DFT results

| Compound | Space group | System | Theory | Result |
|---|---|---|---|---|
| SnNi(10$\bar{1}$0) slab | #191 | 10.6 Å film | HSE06 | N(E) within ~0.2 eV of E$_F$ 0.448 states/eV per atom |
| LaAu2GaSi | P4/nmm | (100) surface, 8.7 Å film | HSE06 | N(E) within ~0.2 eV of E$_F$ 0.469 states/eV per atom |
| B2 RuV(110) slab | - | 16.8 Å film | PBEsol | N(E) within ~0.2 eV of E$_F$ 1.389 states/eV per atom |
| RuAg(11$\bar{2}$0) slab | #166 | 9.5 Å film | LDA | N(E) within ~0.2 eV of E$_F$ 1.459 states/eV per atom |
| ordered Hf$_{0.25}$Zr$_{0.5}$Ti$_{0.25}$N(010) slab | #12 | 7.9 Å film | AM05 | N(E) within ~0.2 eV of E$_F$ 0.461 states/eV per atom |
| Ta5Ru6Pt | Immm | (010) surface, 10.2 Å film | HSE06 | N(E) within ~0.2 eV of E$_F$ 0.335 states/eV per atom |
| NiCo$_3$Rh$_2$(11$\bar{2}$0) slab | #156 | 3.9 Å film | PBEsol+SOC | N(E) within ~0.2 eV of E$_F$ 1.634 states/eV per atom; maximum site-projected spin moment 1.955 Bohr magnetons; highest atom-resolved orbital moment m$_L$ in absolute value 0.097 Bohr magnetons |
| NiIr(001) slab | #141 | 9.3 Å film | r2SCAN | N(E) within ~0.2 eV of E$_F$ 1.470 states/eV per atom |